Calculated properties

According to r2SCAN, a two-dimensional structure of GaInSSe (-0.5% in-plane biaxial strain) has a directional harmonic mean hole mass ⟨1/mh*⟩⁻¹ of 0.302 m₀, a ΔE vs. the undeformed cell of 0.505 meV per atom and an average in-plane stress σ2D (+ tensile, − compressive) of -0.453 N/m. At the revPBE+D3(BJ) level, InGaSTe in Pmn21 (+1.5% uniaxial strain along [100]) shows a directional harmonic mean hole mass ⟨1/mh*⟩⁻¹ of 0.368 m₀. According to PBE, wurtzite magnesium oxide has a directional harmonic mean hole mass ⟨1/mh*⟩⁻¹ of 1.009 m₀. At the PBEsol level, a two-dimensional structure of indium monotelluride (+1% in-plane biaxial strain) shows a directional harmonic mean hole mass ⟨1/mh*⟩⁻¹ of 3.161 m₀, a ΔE vs. the undeformed cell of 0.930 meV per atom and an average in-plane stress σ2D (+ tensile, − compressive) of 0.567 N/m. According to PBEsol, GeN8Si3Sn2 in Pm, No. 6 (biaxially strained by +0.5% in the (001) plane) (remark: doubtful) has a directional harmonic mean hole mass ⟨1/mh*⟩⁻¹ of 1.541 m₀. According to WC, TaRuCN in R3m (remark: doubtful: the gap is so narrow that the bands may be inverted) has a directional harmonic mean hole mass ⟨1/mh*⟩⁻¹ of 0.074 m₀. According to GLLB-SC, wurtzite AlN in P63mc has a directional harmonic mean hole mass ⟨1/mh*⟩⁻¹ of 0.741 m₀. According to PBE, Ge2MgO6Zn in R3, No. 146 (remark: doubtful) has a directional harmonic mean hole mass ⟨1/mh*⟩⁻¹ of 2.253 m₀. According to PBE, a two-dimensional structure of PtS3Se3Sn2 has a directional harmonic mean hole mass ⟨1/mh*⟩⁻¹ of 0.420 m₀. At the LDA level, MoSeS in P-3m1 shows a directional harmonic mean hole mass ⟨1/mh*⟩⁻¹ of 0.813 m₀. At the r2SCAN+rVV10 level, PbS2Se4Zn5 in Cm, No. 8 shows a directional harmonic mean hole mass ⟨1/mh*⟩⁻¹ of 0.595 m₀. At the mBJ level, AlSb in F-43m (+3% biaxial strain in the (110) plane, other dimensions held) shows a directional harmonic mean hole mass ⟨1/mh*⟩⁻¹ of 0.200 m₀. Experiment gives unstrained AlSb (F-43m) a hole mass of 0.4 m_e. At the PBEsol level, GeO6Si2 in C222, No. 21 (biaxially strained by -0.8% in the (010) plane) (remark: doubtful) shows a directional harmonic mean hole mass ⟨1/mh*⟩⁻¹ of 2.914 m₀. According to PBEsol, BrCs2I5Ti in I4mm, No. 107 (remark: doubtful) has a directional harmonic mean hole mass ⟨1/mh*⟩⁻¹ of 0.737 m₀. According to BLYP, O6PtSr4 in R-3c, No. 167 (remark: doubtful) has a directional harmonic mean hole mass ⟨1/mh*⟩⁻¹ of 1.522 m₀. According to LDA, ordered Ga0.5Al0.5N in Cm, No. 8 has a directional harmonic mean hole mass ⟨1/mh*⟩⁻¹ of 0.595 m₀. According to GLLB-SC, palladium thiophosphate in P-3m1, No. 164 (uniaxial [1-100] strain of -1.5%) has a directional harmonic mean hole mass ⟨1/mh*⟩⁻¹ of 1.494 m₀. According to PBEsol, AlO6Pb2Ta in P4/mmm, No. 123 (biaxially strained by +1% in the (001) plane) has a directional harmonic mean hole mass ⟨1/mh*⟩⁻¹ of 0.466 m₀. According to LDA, orthorhombic MgSiN2 in Pna21 (+2.25% shear strain between [010] and [001]) has a directional harmonic mean hole mass ⟨1/mh*⟩⁻¹ of 1.374 m₀, a ΔE vs. the undeformed cell of 2.066 meV per atom and a shear stress τ of 2.818 GPa. At the optB88-vdW level, Al3InO8Zn2 in Cm, No. 8 (remark: doubtful) shows a directional harmonic mean hole mass ⟨1/mh*⟩⁻¹ of 2.460 m₀. According to revPBE, F4GaTl in I-4m2, No. 119 has a directional harmonic mean hole mass ⟨1/mh*⟩⁻¹ of 1.854 m₀. At the GLLB-SC level, T2-Al2C2Mg (biaxially strained by +1.2% in the (0001) plane) shows a directional harmonic mean hole mass ⟨1/mh*⟩⁻¹ of 0.666 m₀. At the PBE level, tetragonal sodium niobate in P4/mbm, No. 127 ((110)-plane biaxial strain: +2%, cell clamped out of plane) (remark: doubtful) shows a directional harmonic mean hole mass ⟨1/mh*⟩⁻¹ of 1.722 m₀ and a ΔE vs. the undeformed cell of 11.47 meV per atom. At the PBE level, Cl6Cs2PbSn in P4/m, No. 83 (-3% [110] uniaxial strain, lateral dimensions fixed) shows a directional harmonic mean hole mass ⟨1/mh*⟩⁻¹ of 0.221 m₀, a ΔE vs. the undeformed cell of 3.972 meV per atom and an applied uniaxial stress (σ > 0 for tension) of -1.191 GPa. According to r2SCAN, O6SnSr2Zr in I4/m, No. 87 (biaxially strained by -0.75% in the (001) plane) (remark: doubtful) has a directional harmonic mean hole mass ⟨1/mh*⟩⁻¹ of 2.383 m₀. At the GLLB-SC level, rhombohedral BTO in R3m, No. 160 (biaxially strained by +1% in the (0001) plane) shows a directional harmonic mean hole mass ⟨1/mh*⟩⁻¹ of 2.148 m₀. According to PBE, Sn2GeSiO8 in I-4 (remark: doubtful) has a directional harmonic mean hole mass ⟨1/mh*⟩⁻¹ of 8.079 m₀. According to PBE, N4SiZr2 in Pm, No. 6 (remark: doubtful) has a directional harmonic mean hole mass ⟨1/mh*⟩⁻¹ of 2.088 m₀. At the PBE level, AlGaO3 in R-3c, No. 167 shows a directional harmonic mean hole mass ⟨1/mh*⟩⁻¹ of 0.772 m₀. According to r2SCAN, Al2GaP3 in I-4m2, No. 119 (at the lattice parameters of GaAl2As3) has a directional harmonic mean hole mass ⟨1/mh*⟩⁻¹ of 0.285 m₀, a VRH shear modulus G of 48.99 GPa, a Young's modulus E in the Hill approximation of 112.6 GPa, a C11 of 125.1 GPa and a C12 of 6.95 GPa. According to r2SCAN+rVV10, MgN4Si2Zn in Pc, No. 7 (at 5 GPa) has a directional harmonic mean hole mass ⟨1/mh*⟩⁻¹ of 1.117 m₀. At the rev-vdW-DF2 level, Cl2Li5PS4 in Amm2, No. 38 (uniaxial [010] strain of -1.5%) shows a directional harmonic mean hole mass ⟨1/mh*⟩⁻¹ of 1.271 m₀, a ΔE vs. the undeformed cell of 0.583 meV per atom and an applied uniaxial stress (σ > 0 for tension) of -0.658 GPa.